InGaS$_{2}$, sheet, parallel bilayer, S-on-Ga stacking by HSE06@PBE (remark: doubtful) -> ionization potential 6.18 eV
Al2SeS, sheet by DFT (LDA) -> ionization potential 5.98 eV
SbBiSeTe$_{2}$, sheet by PBE+D3 -> ionization potential 5.27 eV
Ga$_{2}$SeS, sheet, parallel bilayer, S-on-Se stacking by DFT (LDA) (remark: doubtful) -> ionization potential 5.65 eV
ZrNBr, sheet by r2SCAN+rVV10 -> ionization potential 6.61 eV
WSTe, sheet, parallel bilayer, S-on-Te stacking by PBE+D3(BJ) (remark: doubtful) -> ionization potential 3.14 eV
WSSe, sheet, two layers, parallel, S over Se by HSE06@PBE (remark: doubtful) -> ionization potential 4.61 eV
GaS, sheet, two layers, turned 180°, S over a hollow by PBE+D3 -> ionization potential 5.98 eV
Bi$_{2}$Te$_{3}$, sheet by RPBE+D3 -> ionization potential 5.28 eV
Zn$_{2}$PBr, sheet, parallel bilayer, Br-on-Zn stacking by RPBE (remark: doubtful) -> ionization potential 3.92 eV
WS2, sheet by DFT (LDA) -> ionization potential 5.94 eV
SnS$_{2}$, sheet, bilayer, 0° twist, S over deeper-lying S by DFT (LDA) -> ionization potential 6.90 eV